Computed values

Crystal  Space group  System  Functional  Remark  Result
Ru  P63/mmc  triangular 6-atom Ru island on the (0001) surface, unreconstructed, one layer high on the crystal's own sites, 6×6 cell, bounded by A steps (square microfacets)  DFT (PBEsol)  -  energy gain upon relaxation 0.93 eV; average bond length in the island 2.616 angstrom; average height above the clean terrace 1.93 angstrom
underdense amorphous InGaZnO4 of density 5.24 g/cm³  -  O atom (bonded to 2 Ga at 1.77 to 1.80 Å), defect-free, melt-quenched sample 5  LAK on r2SCAN geometries  such values missed their lab check; a learned potential made the glass  C_Q (e²qQ/h) of ¹⁷O 4.74 MHz
hydroxylated monoclinic HfO2(-111), with 2.3 terminal OH and 2.3 bridging OH per nm², after replacing 0.8 OH per nm² by Br  -  in-plane supercell area: 1.31 nm2  HSE06//r2SCAN+rVV10  -  valence-band maximum (VBM) of the upper half-slab on the absolute vacuum scale -7.06 eV; vacuum-referenced CBM projected on the upper half of the slab -1.61 eV
low quartz (silica)  -  substitutional Nb on the Si site, net spin moment: 2 μB for charge -1, 1 μB for charge -2  DD-r2SCAN  -  mass-weighted structural difference ΔQ = (Σ mi ΔR_i²)^½ between charge states -1 and -2 11.06 amu^½ Å; maximum atomic displacement between charge states -1 and -2 1.45 angstrom
gas-phase dissociative ionization e⁻ + Hdmae → CH2NMe2 + CH2OH⁺ + 2 e⁻  -  parent molecule: 2-dimethylaminoethanol  PBE0-D3(BJ)//ωB97X-D3(BJ)  -  0 K thermochemical threshold energy 10.86 eV